Simulation summary

Task: estimate the r2SCAN+rVV10 result for AuAlTe2 (P42/m).
Answer: energy separation between the two highest valence bands 0.42 eV

Task: estimate the DFT-r2SCAN result for H1 Li1 O6 P2 (C2/c).
Answer: energy separation between the two highest valence bands 0.00 eV

Task: estimate the DFT-r2SCAN result for Lu2Ge2O7 (lutetium pyrogermanate) (P-1).
Answer: energy separation between the two highest valence bands 0.04 eV

Q: What does DFT-r2SCAN give for B2 Li1 O6 P1 (C2/c)?
A: The energy separation between the two highest valence bands is 0.40 eV.

Task: estimate the r2SCAN+rVV10 result for NaLiHgBr4 (Imma).
Answer: energy separation between the two highest valence bands 0.01 eV

Task: estimate the DFT-r2SCAN result for Ce2 O9 P2 (Cmce).
Answer: energy separation between the two highest valence bands 0.00 eV

Task: estimate the DFT-r2SCAN result for O24 P6 Sb1 Ta3 (R3).
Answer: energy separation between the two highest valence bands 1.57 eV

Task: estimate the r2SCAN+rVV10 result for Mg(ClO4)2·4H2O (C2/m).
Answer: energy separation between the two highest valence bands 0.05 eV

Q: What does DFT-r2SCAN give for Ag1 Cs1 O8 Se2 (C2/m)?
A: The energy separation between the two highest valence bands is 0.09 eV.

Q: What does DFT-r2SCAN give for Ba1 O3 Sn2 (C2)?
A: The energy separation between the two highest valence bands is 0.44 eV.

Task: estimate the DFT-r2SCAN result for F7 O4 Y5 (C2).
Answer: energy separation between the two highest valence bands 0.08 eV

Q: What does r2SCAN+rVV10 give for CsLaCdS3 (Cmcm)?
A: The energy separation between the two highest valence bands is 0.00 eV.

Task: estimate the r2SCAN+rVV10 result for C10H11NO2 (P-1).
Answer: energy separation between the two highest valence bands 0.01 eV

Q: What does DFT-r2SCAN give for As2 K3 Nb1 O9 (Pnma)?
A: The energy separation between the two highest valence bands is 0.00 eV.

Task: estimate the DFT-r2SCAN result for Ag1 Cu1 F8 Rb2 (Immm).
Answer: energy separation between the two highest valence bands 0.08 eV

Q: What does r2SCAN+rVV10 give for Ba2 In1 Sb1 Te5 (Cmc2_1)?
A: The energy separation between the two highest valence bands is 0.47 eV.

Task: estimate the DFT-r2SCAN result for F5 Fr2 Tl1 (P4/mmm).
Answer: energy separation between the two highest valence bands 0.33 eV

Task: estimate the r2SCAN+rVV10 result for As1 F6 I2 (C2/m).
Answer: energy separation between the two highest valence bands 0.61 eV

Task: estimate the DFT-r2SCAN result for CsLu2CuS4 (Cmcm).
Answer: energy separation between the two highest valence bands 0.00 eV

Task: estimate the r2SCAN+rVV10 result for C16H20N2O2 (P1).
Answer: energy separation between the two highest valence bands 0.05 eV

Q: What does DFT-r2SCAN give for Mg1 O6 Pb2 Te1 (R-3)?
A: The energy separation between the two highest valence bands is 0.22 eV.

Task: estimate the r2SCAN+rVV10 result for B2 S5 Sr2 (P1).
Answer: energy separation between the two highest valence bands 0.22 eV

Q: What does r2SCAN+rVV10 give for Au1 Cl5 Fr2 (I4mm)?
A: The energy separation between the two highest valence bands is 0.23 eV.

Q: What does r2SCAN+rVV10 give for C19H15F3N2 (P-1)?
A: The energy separation between the two highest valence bands is 0.03 eV.

Q: What does DFT-r2SCAN give for Lu2Ti2O7 (lutetium titanate) (C2/m)?
A: The energy separation between the two highest valence bands is 0.25 eV.

Q: What does DFT-r2SCAN give for CsZnScF6 (Imma)?
A: The energy separation between the two highest valence bands is 0.63 eV.

Q: What does r2SCAN+rVV10 give for C5H7NO3 (Fdd2)?
A: The energy separation between the two highest valence bands is 0.00 eV.

Q: What does DFT-r2SCAN give for orthorhombic lithium titanyl phosphate?
A: The energy separation between the two highest valence bands is 0.00 eV.

Task: estimate the r2SCAN+rVV10 result for C15H15F3N2O2S (P-1).
Answer: energy separation between the two highest valence bands 0.05 eV

Task: estimate the r2SCAN+rVV10 result for BaSe2 (barium diselenide) (C2/m).
Answer: energy separation between the two highest valence bands 0.95 eV

Task: estimate the r2SCAN+rVV10 result for C12H14N2S6 (P-1).
Answer: energy separation between the two highest valence bands 0.17 eV

Q: What does r2SCAN+rVV10 give for Rb3SmEr2S6 (C2/m)?
A: The energy separation between the two highest valence bands is 0.00 eV.